Calculated properties

| compound | symmetry | theory | result |
|---|---|---|---|
| MoSiGe | P3212 | MACE-MPA-0 (machine-learned potential) | VRH shear modulus G 125.5 GPa; VRH Young's modulus 313.4 GPa; highest Gamma-point phonon wavenumber of the calculated cell 321.7 cm^-1; mixing enthalpy with respect to P6222 MoSi₂ and P6222 MoGe₂ 31.07 meV per atom; Voigt-Reuss-Hill Poisson ratio ν_VRH 0.249; aggregate compressional wave velocity VP 7.045 km s⁻¹ |
| intermetallic NbRhCo₄ | #216 | PET-OMat-S (machine-learned potential) | VRH shear modulus G 85.21 GPa; VRH Young's modulus 223.3 GPa; single-crystal elastic constant C11 307.8 GPa; single-crystal elastic constant C12 140.7 GPa; single-crystal elastic constant C44 86.34 GPa; Voigt-Reuss-Hill Poisson ratio ν_VRH 0.310 |